DFT results

Q: What does PBEsol give for Ir/BeTe(1 ML)/Si(110)?
A: The work of separation per unit area is 2.14 J m⁻².

Task: estimate the PBE result for Ru Σ7(21-30) GB + 2B.
Answer: work of separation per unit area 5.10 J m⁻², mean solute segregation energy -1.92 eV per solute, strengthening/embrittling energy (positive if embrittling) -0.201 eV per solute and segregation energy E_seg of the most weakly bound solute atom -1.82 eV

Task: estimate the PBEsol result for TiN/1.8 nm HfO2/0.7 nm SiO2 (cap plane: 1 Al + 1 Zr, O-plane vacancies: 3, contact-plane vacancies: 4).
Answer: work of separation per unit area 9.69 J m⁻²

Q: What does PBE give for W Σ5(310) with two B?
A: The work of separation per unit area is 6.12 J m⁻², the segregation energy E_seg of the most weakly bound solute atom is -4.31 eV and the grain-boundary expansion eGB is 0.463 Å.

Task: estimate the DFT code (LDA) result for the Sc3Si5–Si junction (Al fraction 1/3 in atomic layer 1, doping density N = 3 × 10²⁰ cm⁻³).
Answer: work of separation per unit area 2.92 J m⁻², depth of the Fermi level in the slab's own bands 0.00 eV, log10 of the n-type specific contact resistance -9.21 Ω cm² and base-10 logarithm of the contact resistivity to p-type material -8.90 Ω cm²

Task: estimate the PBEsol result for Ca/BeTe(1 ML)/Si(110).
Answer: work of separation per unit area 1.59 J m⁻²

Q: What does PBE give for the Σ7(21-30) GB in Ru with co-segregated B and W?
A: The work of separation per unit area is 5.07 J m⁻², the mean solute segregation energy is -1.20 eV per solute, the strengthening/embrittling energy (positive if embrittling) is -0.173 eV per solute and the segregation energy E_seg of the most weakly bound solute atom is -0.390 eV.

Q: What does PBE give for MoC/HfO2 (2.4 nm)/SiO2 (0.7 nm) with 1 Al in the cap plane?
A: The work of separation per unit area is 2.93 J m⁻².

Task: estimate the DFT code (PBE) result for B-type CoSi2/Si (2/3 Al in plane 0, doping 3 × 10²⁰ cm⁻³).
Answer: work of separation per unit area 3.20 J m⁻², depth of the Fermi level in the slab's own bands 0.00 eV, log10 of the n-type specific contact resistance -9.15 Ω cm² and base-10 logarithm of the contact resistivity to p-type material -8.85 Ω cm²

Task: estimate the PBEsol result for the La3Si5–Si junction (Sn fraction 3/3 in atomic layer 1, doping density N = 3 × 10²⁰ cm⁻³).
Answer: work of separation per unit area 2.71 J m⁻² and depth of the Fermi level in the slab's own bands 0.00 eV

Q: What does PBE give for the Cu Σ5(310) grain boundary co-doped with Mo and Nb?
A: The work of separation per unit area is 2.98 J m⁻², the mean solute segregation energy is -1.30 eV per solute, the strengthening/embrittling energy (positive if embrittling) is -0.391 eV per solute and the segregation energy E_seg of the most weakly bound solute atom is -1.20 eV.

Task: estimate the PBEsol rigid separation result for MOS structure (gate HfN, dielectric 2.5 nm HfO2, IL 0.5 nm SiO2) with 2 W at the contact plane, 3 C at the O plane and another 1 C at the second plane.
Answer: work of separation per unit area 8.66 J m⁻²

Q: What does PBEsol give for Rh on GaP(110)?
A: The work of separation per unit area is 5.58 J m⁻².

Task: estimate the DFT code (PBE) result for the Cu Σ5(210) grain boundary co-doped with N and Zr.
Answer: work of separation per unit area 2.03 J m⁻², mean solute segregation energy -1.87 eV per solute and grain-boundary expansion eGB 1.23 Å

Task: estimate the PBEsol result for Au/ZnS(3 ML)/GaP(110).
Answer: work of separation per unit area 1.35 J m⁻²

Task: estimate the PBE result for the SiO2(0.5 nm)/HfO2(2.6 nm)/WC heterostructure whose capping and oxygen planes respectively contain 1 Y and 2 C atoms.
Answer: work of separation per unit area 6.98 J m⁻²

Q: What does PBEsol give for NiSi2 on Si, type A, 1/3 P in plane 0, doped to 3 × 10²⁰ cm⁻³?
A: The work of separation per unit area is 2.54 J m⁻².

Task: estimate the VASP (PBEsol) result for the Cu Σ5(310) grain boundary co-doped with B and Zr.
Answer: work of separation per unit area 3.91 J m⁻², mean solute segregation energy -1.63 eV per solute and grain-boundary expansion eGB 1.29 Å

Q: What does PBEsol give for the ZrN-gated HfO2/SiO2 bilayer (2.3 nm/0.7 nm) containing 2 cap-plane Al and 2 second-plane O atoms plus 3 oxygen-plane and 4 contact-plane vacancies?
A: The work of separation per unit area is 6.72 J m⁻².

Task: estimate the DFT code (PBE) result for IrSi2-contacted silicon with the Pt-first A-type interface and 2/3 Al occupancy of plane 0 at a doping level of 3×10²⁰/cm³.
Answer: work of separation per unit area 1.95 J m⁻², depth of the Fermi level in the slab's own bands 0.00 eV and base-10 logarithm of the contact resistivity to p-type material -9.13 Ω cm²

Q: What does VASP (PBEsol) give for a Σ5(210) iridium grain boundary containing two Hf impurity atoms?
A: The work of separation per unit area is 5.60 J m⁻², the mean solute segregation energy is -0.641 eV per solute and the strengthening/embrittling energy (positive if embrittling) is 0.030 eV per solute.

Q: What does PBE give for the Y3Si5–Si junction (Sn fraction 3/3 in atomic layer 1, doping density N = 3 × 10²⁰ cm⁻³)?
A: The work of separation per unit area is 2.56 J m⁻².

Task: estimate the PBE result for the TaN–HfO2–SiO2 heterostructure with 1.8 nm of HfO2, 0.7 nm of SiO2 and an oxygen plane hosting 3 N.
Answer: work of separation per unit area 6.92 J m⁻²

Task: estimate the PBEsol result for Ir on BO2-terminated BaZrO3 under −1.5% strain with Ti in the oxide surface region.
Answer: work of separation per unit area 3.36 J m⁻²